{"compound": "boron monoarsenide (BAs)", "space_group": "F-43m, no. 216", "system": "substitutional O on the As site at the As-core 30° Shockley partial, Burgers vector 1/6⟨112⟩, line along ⟨110⟩, glide plane (111), core structure: glide set, with its core atoms paired along the line, one defect per 13.5 Å of line", "method": "r2SCAN", "distance between O and its closest neighboring atom at the core, charge -1 [Å]": 1.44, "Löwdin atomic charge of O at the dislocation core (defect charge state -1) [e]": -0.43, "separation between the most favourable binding site and the centre of the dislocation core in charge state -1 [Å]": 1.1, "excess Voronoi volume, in the undecorated dislocation core, of the lowest-energy site for defect charge -1 [%]": 12.8}